Calculated properties

crystal; symmetry; system; method; remark; result
NbSi₂ (niobium disilicide); #180; freestanding (101̄1) thin film (t = 1.13 nm), 29 atomic layers, symmetric Si termination, as-cut d12 = 0.67 Å to the subsurface Si layer; DFT (r2SCAN); "not checked against measurements; partly reconstructed from the ideal cut"; "energy per atom relative to the bulk crystal at 0 K (excess atoms referenced to diamond-structure Si) 0.333 eV/atom; 0 K surface excess energy per nominal area with a diamond-cubic silicon reservoir for off-stoichiometric atoms 2.07 J m-2"
Pt₂Al₃; #164; freestanding (0001) thin film (t = 0.52 nm), 5 atomic planes, both surfaces ending in Al 0.97 Å above the adjacent Pt plane as cut; PBEsol on rescaled r2SCAN geometries; not checked against measurements; "formation energy per atom relative to the parent bulk crystal at 0 K 0.597 eV/atom; energy relative to bulk, normalised to the nominal surface area (T = 0 K) 1.56 J m-2"
TaC (tantalum carbide); #225; freestanding 0.44-nm-diameter nanowire oriented along the [100] direction, 6-atom Ta₃C₃ repeat unit; DFT (r2SCAN); not checked against measurements; "formation energy per atom relative to the parent bulk crystal at 0 K 2.047 eV/atom; energy relative to bulk, normalised to the nominal surface area (T = 0 K) 3.21 J m-2"
Pd₂Al₃; #164; freestanding (112̄0) thin film (t = 0.21 nm), 1-atom-thick layer; DFT (r2SCAN); not checked against measurements; "formation energy per atom relative to the parent bulk crystal at 0 K 1.321 eV/atom; energy relative to bulk, normalised to the nominal surface area (T = 0 K) 1.40 J m-2"